Simulation summary

formula	symmetry	case	theory	remark	result
InNbO4 (indium niobate)	P2/c	As substituting for Nb, 1-in-4 replacement	AM05	-	calculated widest gap near the Fermi level 2.769 eV; calculated gap between filled and empty levels 2.769 eV
RaBiO2I	Cmcm	Se substituting for I, 1-in-8 replacement	HSE06	-	calculated widest gap near the Fermi level 2.167 eV; calculated gap between filled and empty levels 1.476 eV; net spin moment of the cell 1 μB
Sc5AlN6	Cmmm	neutral Sc vacancy (site 2 of 3), calculated in a cell of 24 atoms	HSE06	-	calculated widest gap near the Fermi level 1.213 eV; calculated gap between filled and empty levels 0.000 eV; net spin moment of the cell 1 μB; largest spin moment on one atom 0.420 μB
Tl2ReCl6	Fm-3m	Zn substituting for Tl, 1 in 8	PBEsol	not the ground state; doubtful: the cell's symmetry or starting geometry may have kept it from a lower structure	calculated widest gap near the Fermi level 0.360 eV; calculated gap between filled and empty levels 0.360 eV
MgZn6O7	R3m	-	r2SCAN	-	calculated widest gap near the Fermi level 1.333 eV; calculated gap between filled and empty levels 1.333 eV
LaGaOSe2	Pca21	neutral O vacancy, 40-atom cell	HSE06	-	calculated widest gap near the Fermi level 1.018 eV; calculated gap between filled and empty levels 0.851 eV
InBiSe2	R3m	neutral Se vacancy (site 1 of 2), calculated in a cell of 28 atoms	SCAN0	-	calculated widest gap near the Fermi level 1.173 eV; calculated gap between filled and empty levels 1.173 eV
ZnBr2 (zinc bromide)	P4_2/nmc	Ga substituting for Zn, 1-in-8 replacement	M06-SX	doubtful: the run may have ended in a false, metastable or unconverged electronic or spin state	calculated widest gap near the Fermi level 2.521 eV; calculated gap between filled and empty levels 0.000 eV; net spin moment of the cell 0.500 μB; largest spin moment on one atom 0.178 μB
delafossite CuAlO2	R-3m	-	HSE06	-	calculated widest gap near the Fermi level 3.528 eV; calculated gap between filled and empty levels 3.528 eV
Ca4N2ClI	R-3m	neutral I vacancy, calculated in a cell of 32 atoms	LDA	doubtful: the moment doesn't fit the electron count, so bands are partly filled on this k-mesh	calculated widest gap near the Fermi level 1.387 eV; calculated gap between filled and empty levels 0.000 eV
In4GaAl3N8	Cm	neutral Al vacancy (site 2 of 3), calculated in a cell of 32 atoms	HSE06	doubtful: the cell, or its vacuum, may be too small for this result	calculated widest gap near the Fermi level 1.562 eV; calculated gap between filled and empty levels 1.562 eV; net spin moment of the cell 1 μB; largest spin moment on one atom 0.733 μB
tetragonal scheelite BiVO4	I41/a	-	HSE06	-	calculated widest gap near the Fermi level 3.298 eV; calculated gap between filled and empty levels 3.298 eV
stannite CuMn2InSe4	-	neutral Mn interstitial, calculated in a cell of 32 atoms	HSE06	-	calculated widest gap near the Fermi level 0.959 eV; calculated gap between filled and empty levels 0.959 eV; net spin moment of the cell 5 μB; largest spin moment on one atom 4.479 μB
BaCuSi2P3	P2_1/m	La substituting for Ba, 1-in-6 replacement	HSE06	-	calculated widest gap near the Fermi level 0.731 eV; calculated gap between filled and empty levels 0.000 eV
H3GaNF3	C2	Al substituting for Ga, 1-in-6 replacement	evGW0@r2SCAN	doubtful: the cells may differ in a second way, such as a distortion that only some of them made, so their differences needn't come from the stated change	calculated widest gap near the Fermi level 10.33 eV; calculated gap between filled and empty levels 10.33 eV
thortveitite-type indium disilicate	-	Na substituting for In, 1-in-6 replacement	DD-RSH-CAM	-	calculated widest gap near the Fermi level 2.955 eV; calculated gap between filled and empty levels 2.045 eV; net spin moment of the cell 2 μB; largest spin moment on one atom 0.714 μB
ilmenite-type CuVO3	R-3	-	DSH	-	calculated widest gap near the Fermi level 1.639 eV; calculated gap between filled and empty levels 1.639 eV
ScAlN2	P2/m	neutral Al vacancy (site 1 of 2), calculated in a cell of 48 atoms	HSE06	-	calculated widest gap near the Fermi level 2.006 eV; calculated gap between filled and empty levels 0.000 eV
Zn8SSe7	P1	Cd substituting for Zn (site 3 of 6), 1-in-24 replacement	HSE06	-	calculated widest gap near the Fermi level 2.388 eV; calculated gap between filled and empty levels 2.388 eV
Cd6S5Se	C2	neutral S vacancy (site 2 of 3), calculated in a cell of 36 atoms	HSE06	-	calculated widest gap near the Fermi level 2.261 eV; calculated gap between filled and empty levels 2.261 eV
Ca2SbAt	R-3m	neutral At vacancy, calculated in a cell of 28 atoms	HSE06	-	calculated widest gap near the Fermi level 0.624 eV; calculated gap between filled and empty levels 0.426 eV; net spin moment of the cell 1 μB; largest spin moment on one atom 0.012 μB
MnFe2Al	I4/mmm	-	HSE06	-	calculated widest gap near the Fermi level 0.267 eV; calculated gap between filled and empty levels 0.267 eV; largest spin moment on one atom 3.193 μB
Ca2VO3	Immm	neutral O vacancy (site 2 of 2), calculated in a cell of 36 atoms	DD-RSH-CAM	-	calculated widest gap near the Fermi level 3.160 eV; calculated gap between filled and empty levels 3.160 eV; net spin moment of the cell 0.000 μB; largest spin moment on one atom 2.476 μB
Rb2KNbO4	I-42m	-	r2SCAN+D3(BJ)	-	calculated widest gap near the Fermi level 3.771 eV; calculated gap between filled and empty levels 3.771 eV